{"formula": "a-Ta2O5 with 4.7 OH/nm²", "case": "reaction O-Hf(NMe2)3* + H2O → O-Hf(NMe2)2(OH)* + HNMe2 (co-reactant's ligand exchange; following O-H* + Hf(NMe2)4 → O-Hf(NMe2)3* + HNMe2; the grafted Hf is bonded to one O and one OH of the surface), periodic surface cell, 1.27 nm²", "xc": "r2SCAN+rVV10", "remark": "one patch of a glass that a learned potential made; the starting surface has a lower form", "Bader atomic charge Q(Hf) of the reacting atom in the transition-state structure [e]": 2.54, "Bader atomic charge Q(N) of the reacting atom in the transition-state structure [e]": -1.25, "Bader atomic charge Q(O) of the reacting atom in the transition-state structure [e]": -1.23, "Bader atomic charge Q(H) of the reacting atom in the transition-state structure [e]": 0.59}